Simulation summary

*CH$_{2}$C(CH)CH$_{2}$ + *O → *CH$_{2}$C(C)CH$_{2}$ + *OH on Ru(10$\bar{1}$1); RPBE//rev-vdW-DF2; activation barrier from reactants adsorbed at infinite separation 1.10 eV
Al(CH$_{3}$)$_{3}$Cl(ads) + TiCl$_{3}$(ads) → Al(CH$_{3}$)$_{2}$Cl(ads) + Ti(CH$_{3}$)Cl$_{3}$(ads) on Al-terminated γ-TiAl(110); optB88-vdW//rev-vdW-DF2 (remark: the same calculation in rev-vdW-DF2 missed its lab check; the saddle is only one stage's, and another may be higher; DFT didn't follow the whole path); activation barrier from reactants adsorbed at infinite separation 0.01 eV
*MoO$_{2}$(CH$_{3}$)I + *H → *MoO$_{2}$I + *CH$_{4}$ on Mo(321); RPBE//rev-vdW-DF2 (remark: only an estimate, as no saddle converged); activation barrier from reactants adsorbed at infinite separation 1.48 eV
*CH$_{2}$CH(CH$_{2}$)O + *O → *CH$_{2}$CH(CH)O + *OH on Ir(211); rev-vdW-DF2 (remark: this method missed its lab check); activation barrier from reactants adsorbed at infinite separation 1.63 eV
*RhCl(CO)$_{2}$ + *Al → *Rh(CO)$_{2}$ + *AlCl on Rh(111); rev-vdW-DF2 (remark: this method missed its lab check; the saddle is only one stage's, and another may be higher; DFT didn't follow the whole path); activation barrier from reactants adsorbed at infinite separation 0.23 eV
the reaction CH3CH2OH* + F* → CH3CH2O* + HF* on W(110); rev-vdW-DF2 (remark: this method missed its lab check; a lower minimum lies just before the saddle); activation barrier from reactants adsorbed at infinite separation 0.35 eV